CdNSe₃ in No. 148 by r2SCAN+D4 (remark: doubtful: it includes the strain energy of another functional's geometry) -> ΔH_f 0.18 eV/atom
GdCo2Ge2 in I4/mmm by SOGGA (remark: not the ground state) -> average volume per atom 15.3 Å3/atom
Co₂CaO₆ in No. 162, +2.25% uniaxial deformation along [11-20], cell otherwise fixed by HSE12s -> largest on-site spin moment 1.136 Bohr magnetons, uniaxial stress (+ tensile, − compressive) 5.102 GPa
antiperovskite SnCa₃O, +1.5% biaxial strain parallel to (111) by HSE06 -> computed energy band gap 0.42 eV